transition-state theory with Eckart tunneling on ωB97M-V//ωB97X-D3(BJ) predicts that the gas-phase abstraction dicarbonyl(ethylcyclopentadienyl)rhodium + OH → Rh(cyclo[C(CHCH3)CHCHCHCH])(CO)2 + H2O (remark: not checked against measurements; overstated, as the saddle lies below the reactants) has a log10 of the reaction probability per collision (100 °C, high-pressure limit) of -0.9, a log10 of the reaction probability per collision (200 °C, high-pressure limit) of -1.5, a log10 of the reaction probability per collision (300 °C, high-pressure limit) of -2.0 and a log10 of the reaction probability per collision (400 °C, high-pressure limit) of -2.2.